{"compound": "NaBiCrMoO8", "space_group": "I-4, tetragonal", "method": "r²SCAN", "nearest neighbours (Cr–O) [Å]": 1.65, "nearest neighbours (Mo–O) [Å]": 1.77, "nearest neighbours (Bi–O) [Å]": 2.41, "nearest neighbours (Na–O) [Å]": 2.48}
{"compound": "MnZrS3", "space_group": "P21/m, monoclinic", "method": "r²SCAN", "Curie Weiss temperature [K]": -221}
{"compound": "Mg4NiAu2", "space_group": "R-3m, rhombohedral", "method": "r²SCAN", "states at Fermi level with spin-orbit coupling [per eV per atom]": 0.35}
{"compound": "Ca6GaAl2", "space_group": "Immm", "method": "r²SCAN", "elastic constant (C11) [GPa]": 53.5, "elastic constant (C12) [GPa]": 15.2, "elastic constant (C13) [GPa]": 19.1, "elastic constant (C22) [GPa]": 61.6, "elastic constant (C23) [GPa]": 14.8, "elastic constant (C33) [GPa]": 40.0}
{"compound": "MoPd6Sn", "space_group": "P4/mmm, tetragonal", "method": "r²SCAN", "mean Bader charge (Mo) [e]": 1.03, "mean Bader charge (Pd) [e]": -0.30, "mean Bader charge (Sn) [e]": 0.79}
{"compound": "NiRhBi2", "space_group": "P-3m1, trigonal", "method": "r²SCAN", "interband ε2 (0.5 eV)": 72, "interband ε2 (0.75 eV)": 62, "interband ε2 (1 eV)": 41, "interband ε2 (1.25 eV)": 26, "interband ε2 (1.5 eV)": 18, "interband ε2 (2 eV)": 14}
{"compound": "ZrTiIr2Sb2", "space_group": "Pm, monoclinic", "method": "r²SCAN", "electrons per atom (filled shells, Sb 5s)": 1.5, "band centre from the valence band top (filled shells, Sb 5s) [eV]": -10.09, "electrons per atom (filled shells, Sb 5p)": 3.6, "band centre from the valence band top (filled shells, Sb 5p) [eV]": -3.61}
{"compound": "LaCe2Pd4Ge2Si2", "space_group": "Immm", "method": "r²SCAN", "field gradient Vzz (La) [×10²¹ V/m²]": 2.28, "field gradient's asymmetry (La)": 0.43, "quadrupole coupling size (La) [MHz]": 11.3, "highest NQR line (La) [MHz]": 2.38, "field gradient Vzz (Ge) [×10²¹ V/m²]": 7.39, "field gradient's asymmetry (Ge)": 0.18}
{"compound": "Cs2KLaCl6", "space_group": "P21/c, monoclinic", "method": "r2SCAN+rVV10", "electron density of states mass [m_e]": 33, "effective density of conduction states at 300 K [per cm³]": 4.8e+21, "distance to the next conduction band [eV]": 0.00, "hole mass [m_e]": 23, "hole density of states mass [m_e]": 18, "effective density of valence states at 300 K [per cm³]": 1.9e+21}
{"compound": "Ba3Pd7Cu2", "space_group": "R-3m", "method": "r²SCAN", "volume [Å³/atom]": 20}
{"compound": "Cs3ScV2O8", "space_group": "P-3m1, trigonal", "method": "r²SCAN", "electron density of states mass [m_e]": 2.4, "effective density of conduction states at 300 K [per cm³]": 9.3e+19, "distance to the next conduction band [eV]": 0.00, "hole mass [m_e]": 4.6, "hole density of states mass [m_e]": 14, "effective density of valence states at 300 K [per cm³]": 1.3e+21}
{"compound": "CaCuSn3", "space_group": "Cmmm, orthorhombic", "method": "r²SCAN", "mean Bader basin volume (Ca) [Å³]": 15.7, "mean Bader basin volume (Cu) [Å³]": 17.9, "mean Bader basin volume (Sn) [Å³]": 30.5}
{"compound": "ZrCuGeAs", "space_group": "P4/nmm, tetragonal", "method": "r²SCAN", "quadrupole coupling size (Cu) [MHz]": 7.17, "highest NQR line (Cu) [MHz]": 3.58, "field gradient Vzz (Ge) [×10²¹ V/m²]": -14.7, "field gradient's asymmetry (Ge)": 0.00, "quadrupole coupling size (Ge) [MHz]": 69.8, "highest NQR line (Ge) [MHz]": 11.6}
{"compound": "ordered Ba0.5Sr0.5Mg", "space_group": "P4/mmm, tetragonal", "method": "r²SCAN", "mean Bader basin volume (Ba) [Å³]": 36.4, "mean Bader basin volume (Sr) [Å³]": 26.0, "mean Bader basin volume (Mg) [Å³]": 47.5}
{"compound": "BaIn4I6", "space_group": "Cm", "method": "r2SCAN+rVV10", "nearest neighbours (In–I) [Å]": 3.17, "nearest neighbours (Ba–I) [Å]": 3.46}
{"compound": "niobium digermanide", "space_group": "Fddd, orthorhombic", "method": "r²SCAN", "electrons per atom (filled shells, Nb 4d)": 4.5, "band centre from the Fermi level (filled shells, Nb 4d) [eV]": -2.72, "electrons per atom (filled shells, Ge 4s)": 1.3, "band centre from the Fermi level (filled shells, Ge 4s) [eV]": -9.06, "electrons per atom (filled shells, Ge 4p)": 2.6, "band centre from the Fermi level (filled shells, Ge 4p) [eV]": -4.18}
{"compound": "TmNiB4", "space_group": "Pbam, orthorhombic", "method": "r²SCAN", "elastic constant (C44) [GPa]": 115, "elastic constant (C55) [GPa]": 125, "elastic constant (C66) [GPa]": 216}
{"compound": "CaEuBr4", "space_group": "P2/m, monoclinic", "method": "r2SCAN+rVV10 shifted to the HSE06 gap", "refractive index at 589 nm (along a)": 1.73, "refractive index at 589 nm (along c)": 1.79, "refractive index at 589 nm (along b)": 1.81}
{"compound": "NbVNiPt", "space_group": "Pmmm, orthorhombic", "method": "r²SCAN", "interband ε2 (0.5 eV)": 49, "interband ε2 (0.75 eV)": 47, "interband ε2 (1 eV)": 48, "interband ε2 (1.25 eV)": 50, "interband ε2 (1.5 eV)": 38, "interband ε2 (2 eV)": 28}
{"compound": "Li2PtAl", "space_group": "F-43m", "method": "r²SCAN", "reflectance (450 nm) [%]": 69, "reflectance (550 nm) [%]": 76, "reflectance (633 nm) [%]": 84, "reflectance (650 nm) [%]": 85}
{"compound": "BaIn2P2", "space_group": "P2/m, monoclinic", "method": "r2SCAN+rVV10", "nearest neighbours (In–P) [Å]": 2.60, "nearest neighbours (Ba–P) [Å]": 3.13}
{"compound": "SrNiAlSi2", "space_group": "I-4m2, tetragonal", "method": "r²SCAN", "nearest neighbours (Al–Si) [Å]": 2.46, "nearest neighbours (Ni–Si) [Å]": 2.46, "nearest neighbours (Sr–Si) [Å]": 3.16}
{"compound": "Sr2PtSi2", "space_group": "C2/m, monoclinic", "method": "r²SCAN", "states at the Fermi level per eV per atom of its element (Sr 4d)": 0.42, "states at the Fermi level per eV per atom of its element (Pt 5d)": 0.27, "states at the Fermi level per eV per atom of its element (Si 3p)": 0.49}
{"compound": "RuAuAl2", "space_group": "P4/mmm, tetragonal", "method": "r²SCAN", "shear modulus [GPa]": 83.2, "Young's modulus [GPa]": 217, "Poisson ratio": 0.30, "density [g/cm³]": 10.2, "hydrostatic bulk modulus [GPa]": 185, "universal anisotropy index": 0.12}
{"compound": "Ag3In2Sn2", "space_group": "C2/m, monoclinic", "method": "r²SCAN", "remark": "metallic, and in good metals electrons carry most of the heat", "bulk over shear modulus": 5.75, "longitudinal sound speed [km/s]": 2.97, "transverse sound speed [km/s]": 1.12, "mean sound speed [km/s]": 1.27, "Debye temperature [K]": 132, "minimum lattice thermal conductivity [W/(m K)]": 0.36}
{"compound": "Y2FeAl8", "space_group": "P4/mmm", "method": "r²SCAN", "elastic constant (C11) [GPa]": 185, "elastic constant (C12) [GPa]": 31.4, "elastic constant (C13) [GPa]": 40.5, "elastic constant (C33) [GPa]": 185, "elastic constant (C44) [GPa]": 75.0, "elastic constant (C66) [GPa]": 71.8}
{"compound": "V8Mn", "space_group": "I4/mmm, tetragonal", "method": "r²SCAN", "formation energy [eV/atom]": 0.0}
{"compound": "Co4PdSe8", "space_group": "F-43m, cubic", "method": "r²SCAN", "mean Bader basin volume (Co) [Å³]": 10.3, "mean Bader basin volume (Pd) [Å³]": 20.9, "mean Bader basin volume (Se) [Å³]": 23.2}
{"compound": "Ba2Cu2RhO6", "space_group": "C2/m, monoclinic", "method": "r2SCAN+U", "formation energy [eV/atom]": -1.6}
{"compound": "LaYRh2B2N2", "space_group": "P4mm, tetragonal", "method": "r²SCAN", "electrons per atom (filled shells, Rh 4d)": 8.2, "band centre from the Fermi level (filled shells, Rh 4d) [eV]": -3.10, "electrons per atom (filled shells, B 2p)": 2.1, "band centre from the Fermi level (filled shells, B 2p) [eV]": -4.72, "electrons per atom (filled shells, N 2p)": 4.0, "band centre from the Fermi level (filled shells, N 2p) [eV]": -4.23}
{"compound": "cobalt arsenide", "space_group": "Pnma, orthorhombic", "method": "r²SCAN", "field gradient Vzz (Co) [×10²¹ V/m²]": -0.21, "field gradient's asymmetry (Co)": 0.47, "quadrupole coupling size (Co) [MHz]": 2.17, "highest NQR line (Co) [MHz]": 0.455, "field gradient Vzz (As) [×10²¹ V/m²]": 10.4, "field gradient's asymmetry (As)": 0.73}
{"compound": "NiBO3", "space_group": "R-3c", "method": "r2SCAN+U", "states at the Fermi level per eV per atom of its element (Ni 3d)": 0.28, "states at the Fermi level per eV per atom of its element (B 2p)": 0.005, "states at the Fermi level per eV per atom of its element (O 2p)": 0.23}